{"compound": "Ga3PNSb", "space_group": "Cm", "method": "r²SCAN", "average distance from P to its 4 nearest neighbors [Å]": 2.389, "average distance from N to its 4 nearest neighbors [Å]": 2.105}
{"compound": "In4P2NSb", "space_group": "Pmm2", "method": "r²SCAN", "average distance from P to its 4 nearest neighbors [Å]": 2.560}
{"compound": "Zn2Sn2SbP3", "space_group": "C2", "method": "r²SCAN", "average distance from P to its 4 nearest neighbors [Å]": 2.471, "average distance from Sb to its 4 nearest neighbors [Å]": 2.689}